{"formula": "LaYS3", "sg": "Pnma", "case": "at 300 K", "xc": "r2SCAN", "lattice thermal conductivity within one 100 nm grain (a) [W/(m K)]": 1.6, "lattice thermal conductivity within one 100 nm grain (b) [W/(m K)]": 3.0, "lattice thermal conductivity within one 100 nm grain (c) [W/(m K)]": 1.2}
{"formula": "Cu4SnP10", "sg": "R3m", "case": "at 300 K", "xc": "r2SCAN", "lattice thermal conductivity within one 100 nm grain (a) [W/(m K)]": 1.8, "lattice thermal conductivity within one 100 nm grain (b) [W/(m K)]": 1.8, "lattice thermal conductivity within one 100 nm grain (c) [W/(m K)]": 2.2}
{"formula": "Y3CuSnS7", "sg": "P63", "case": "at 600 K", "xc": "r2SCAN", "lattice thermal conductivity within one 100 nm grain (a) [W/(m K)]": 0.64, "lattice thermal conductivity within one 100 nm grain (b) [W/(m K)]": 0.64, "lattice thermal conductivity within one 100 nm grain (c) [W/(m K)]": 0.71}
{"formula": "Ga2TeSeS", "sg": "No. 9", "case": "absolute temperature 300 K", "xc": "r²SCAN+rVV10", "lattice thermal conductivity within one 100 nm grain (a) [W/(m K)]": 1.6, "lattice thermal conductivity within one 100 nm grain (b) [W/(m K)]": 1.2, "lattice thermal conductivity within one 100 nm grain (c) [W/(m K)]": 2.0}
{"formula": "YAlTiO5", "sg": "No. 55", "case": "absolute temperature 600 K", "xc": "r2SCAN", "lattice thermal conductivity within one 100 nm grain (a) [W/(m K)]": 2.6, "lattice thermal conductivity within one 100 nm grain (b) [W/(m K)]": 3.9, "lattice thermal conductivity within one 100 nm grain (c) [W/(m K)]": 3.7}
{"formula": "Sc2S3", "sg": "No. 148", "case": "absolute temperature 300 K", "xc": "r2SCAN", "lattice thermal conductivity within one 100 nm grain (a) [W/(m K)]": 4.1, "lattice thermal conductivity within one 100 nm grain (b) [W/(m K)]": 4.1, "lattice thermal conductivity within one 100 nm grain (c) [W/(m K)]": 2.7}
{"formula": "HfTaO3N", "sg": "No. 4", "case": "absolute temperature 600 K", "xc": "r2SCAN", "lattice thermal conductivity within one 100 nm grain (a) [W/(m K)]": 4.4, "lattice thermal conductivity within one 100 nm grain (b) [W/(m K)]": 5.3, "lattice thermal conductivity within one 100 nm grain (c) [W/(m K)]": 4.4}
{"formula": "Mg2OSe", "sg": "Pmmn", "case": "at 300 K", "xc": "r2SCAN", "lattice thermal conductivity within one 100 nm grain (a) [W/(m K)]": 5.2, "lattice thermal conductivity within one 100 nm grain (b) [W/(m K)]": 8.3, "lattice thermal conductivity within one 100 nm grain (c) [W/(m K)]": 3.4}
{"formula": "ZrS2", "sg": "No. 166", "case": "absolute temperature 300 K", "xc": "r²SCAN+rVV10", "lattice thermal conductivity within one 100 nm grain (a) [W/(m K)]": 8.0, "lattice thermal conductivity within one 100 nm grain (b) [W/(m K)]": 8.0, "lattice thermal conductivity within one 100 nm grain (c) [W/(m K)]": 1.3}
{"formula": "V4O7F5", "sg": "P1", "case": "at 600 K", "xc": "r²SCAN+U", "lattice thermal conductivity within one 100 nm grain (a) [W/(m K)]": 2.0, "lattice thermal conductivity within one 100 nm grain (b) [W/(m K)]": 2.3, "lattice thermal conductivity within one 100 nm grain (c) [W/(m K)]": 1.9}
{"formula": "K3NpO4(O2)", "sg": "No. 14", "case": "absolute temperature 300 K", "xc": "r2SCAN", "lattice thermal conductivity within one 100 nm grain (a) [W/(m K)]": 1.2, "lattice thermal conductivity within one 100 nm grain (b) [W/(m K)]": 1.3, "lattice thermal conductivity within one 100 nm grain (c) [W/(m K)]": 1.0}
{"formula": "Sc2Se3", "sg": "No. 166", "case": "absolute temperature 300 K", "xc": "r²SCAN+rVV10", "lattice thermal conductivity within one 100 nm grain (a) [W/(m K)]": 5.3, "lattice thermal conductivity within one 100 nm grain (b) [W/(m K)]": 5.3, "lattice thermal conductivity within one 100 nm grain (c) [W/(m K)]": 0.68}